{"compound": "LaIrZn(112̄0) surface", "space_group": "P6̄m2", "system": "6.5 Å film", "method": "r2SCAN", "electron work function [eV]": 3.4}
{"compound": "YWO₄(010) surface", "space_group": "Cmmm", "system": "13.8 Å film", "method": "r2SCAN", "electron work function [eV]": 3.8}
{"compound": "YPtSn(101̄0) surface", "space_group": "P6̄2m", "system": "6.4 Å film", "method": "r2SCAN", "electron work function [eV]": 3.3}
{"compound": "SrAg₅In(100) surface", "space_group": "I4̄m2", "system": "7.2 Å film", "method": "BEEF-vdW", "electron work function [eV]": 4.1}